Simulation summary

tetragonal CsTlTcFCl$_5$ (space group P4mm, #99); r²SCAN+SOC; density of states within about 0.4 eV of the Fermi level 0.833 states/eV per atom; energy relative to the Imm2 order -10.45 meV/atom
trigonal CsAsO$_2$ (space group P3$_1$21, #152); DFT (PBEsol); computed band gap 2.02 eV
Ga3Al3Sb2PAs3 (space group Cm), -3% uniaxial strain along [100]; evGW0@PBEsol; computed band gap 1.03 eV
triclinic Li$_2$HgSiSe$_3$Te (space group P1, #1), P1 configuration, 50% heteroatomic pairs; MACE-MPA-0 (machine-learned potential); bulk modulus 27 GPa